Calculated properties

CaBiO2I (I4mm), on the lattice of PbBiO2I / HSE06 / calculated smallest direct gap 2.869 eV / median energy of the optical transitions 7.250 eV
lanthanum sulfide (C2/c, #15) / HSE06 / calculated smallest direct gap 3.030 eV [measured: La2S3 (γ, Th3P4-defect structure, I-43d): optical gap = 2.8 eV]
Sc2AlF9 (P-3m1, #164), -1.6% equibiaxial strain in (0001) / HSE06 / calculated smallest direct gap 9.050 eV / energy relative to the unstrained cell 3.153 meV/atom / mean in-plane stress, positive in tension -1.935 GPa
CuAlSTe (Cc, #9), +2% equibiaxial strain in (001) / evGW@r2SCAN / calculated smallest direct gap 2.181 eV
Ag2InGaF6 (C2/m, #12) / B1WC / calculated smallest direct gap 1.477 eV
SrNiF6 (R-3m), -1.5% biaxial strain in the (11-20) plane / HSE06 / calculated smallest direct gap 3.752 eV
CsRbAu2Te2Se4 (C2, #5) / HSE06 / calculated smallest direct gap 2.022 eV
TiSiC2 (P3m1, #156), pressurized to 3 GPa / N12 / calculated smallest direct gap 0.870 eV
GaAl5PAs5 (P3m1, #156) / SCAN / calculated smallest direct gap 1.660 eV
TiGeO4 (Cmmm, #65), ε_[001] = -0.75%, uniaxial / r2SCAN / calculated smallest direct gap 1.714 eV
ZnGa2SnN4 (I-42m) / GW (G0W0@HSE06) / calculated smallest direct gap 2.146 eV
Ge3S2Se (Cmcm, #63) / r2SCAN / calculated smallest direct gap 0.435 eV
BeZn3S4 (R3m, #160) / PBEsol / calculated smallest direct gap 2.540 eV
ZnCdP4 (Pc, #7), +3% shear, axes [010] and [001] / HSE06 / calculated smallest direct gap 2.470 eV
V2MoO8 (Cmm2, #35), +2% equibiaxial strain in (001) / mTASK / calculated smallest direct gap 1.990 eV
CaIn2PbBr6 (R3), +3% uniaxial strain along [0001] / HSE06 / calculated smallest direct gap 3.917 eV